{"compound": "O₂ on the (101) face of fluorinated anatase TiO₂ with 5.2 terminal F and 5.2 bridging F per nm²", "system": "0.86 intact molecules per nm²", "method": "r2SCAN+rVV10", "shortest nonbonded O···Ti distance between adsorbate O and surface Ti [angstrom]": 3.79, "largest-magnitude change in O-O bond length on adsorption (signed) [angstrom]": 0.000}